With HSE06, we obtain for As at the Ga position in monoclinic Ga2O3 (charge +1, spin 1/2, on the Ga site with 4 O at a mean 1.84 Å, about Cs symmetry, nucleus: Ga with 6 O at 1.91 to 2.10 Å, 3.52 Å from the atom with the most spin, mean of 2 alike) (remark: this charge is never the stable one) a ⁶⁹Ga quadrupolar coupling constant C_Q of 12.3 MHz, a quadrupolar asymmetry parameter η_Q of 0.76, a site spin magnetisation (Voronoi-cell integration) of 0.004 electrons, a s-projected spin magnetization within the atom's PAW sphere of 0.001 electrons, a PAW-sphere p spin population of the atom of 0.001 electrons and a d contribution to the site's PAW-sphere spin magnetisation of 0.002 electrons. With PBEsol on HSE06 geometries, we obtain for As at the N position adjacent to Mn at the Ga position in hexagonal GaN (charge +1, spin 3/2, about Cs symmetry, nucleus: Ga with 4 N at 1.92 to 1.98 Å, 2.88 Å from the atom with the most spin) a ⁶⁹Ga quadrupolar coupling constant C_Q of 15.6 MHz and a site spin magnetisation (Voronoi-cell integration) of 0.007 electrons.